First-principles data

Ce2Fe12P7 (P-6) by r2SCAN meta-GGA (remark: the magnetic order is undecided) => largest atomic moment 2.47 μB, magnetisation 0.01 T, size of the spin polarisation at Fermi level 47 %
Co7Ni6 (R-3m) by r2SCAN meta-GGA => largest atomic moment 2.03 μB, magnetisation 1.41 T, size of the spin polarisation at Fermi level 70 %, lead of parallel spins over the best other order 28 meV per magnetic atom
cubic VCr (#221) by r2SCAN meta-GGA => largest atomic moment 1.69 μB, magnetisation 0.33 T, size of the spin polarisation at Fermi level 66 %
trigonal Sr3CaIr2O9 (#164) by r2SCAN meta-GGA (remark: the magnetic order is undecided) => largest atomic moment 0.82 μB, magnetisation 0.00 T, size of the spin polarisation at Fermi level 0.00 %, lead of parallel spins over the best other order -6 meV per magnetic atom